Simulation summary

v2-sregTM predicts that Hf2ZrO (Cc, no. 9) (+1% (001) biaxial strain) has a calculated bandgap energy of 0.00 eV.
DFT-HSE06 predicts that In2GaP2As (Cm, no. 8) has a conduction-band effective mass of 0.08 m_0.
HSEsol predicts that ordered Co2Si0.5Ge0.5 (Pmc21, no. 26) (constrained to the Ru4SiGe lattice) has a calculated bandgap energy of 0.00 eV.
DFT-HSE06 predicts that BaNi4O7 (P63/m, no. 176) has a calculated bandgap energy of 0.00 eV.
TM gives Fe2Pd8Ni (C2/m, no. 12) a net magnetization of 0.89 μ_B/atom.
optB86b-vdW predicts that UPdGa (P-62m, no. 189) has a density of states within about 0.2 eV of the Fermi energy of 1.749 states/eV per atom, a near-E_F spin polarization of 68.13 % and a highest spin magnetic moment among all atomic sites of 1.973 μ_B.
DFT-r2SCAN predicts that SrNiTeO6 (P312, no. 149) has a cell volume per atom of 13.2 Å³/atom.
In experiments on NpI3 (Cmcm), the density is 6.82 g/cm³ (298 K). DFT-PBEsol gives NpI3 (P63/m) (remark: not the ground state) a mass density of 7.158 g/cm^3, a mean NN distance of 3.206 Å, an a-axis lattice constant of 8.548 Å, a c of 4.530 Å and an average of the 11 shortest interatomic distances from the I site of 3.650 Å.